Calculated properties

1. hexagonal UPtAs [P63mc, hexagonal]: r2SCAN meta-GGA magnetic moment per atom 0.99 Bohr magnetons per atom
2. tetragonal KUAsS [P4/nmm, tetragonal]: r2SCAN meta-GGA atomic volume 35.1 Å^3/atom
3. hexagonal PbF2 [P-62c, hexagonal]: G0W0 from r2SCAN (with r2SCAN's spin-orbit coupling added) calculated minimum direct band gap (G0W0+SOC) 5.96 eV, calculated G₀W₀+SOC gap difference E_g(direct) − E_g(fundamental) 0.00 eV
4. chalcopyrite-type CuPN2: PBEsol, at 300 K with vibrations atomic volume at room temperature with phonon contributions (PBEsol) 9.58 Å^3/atom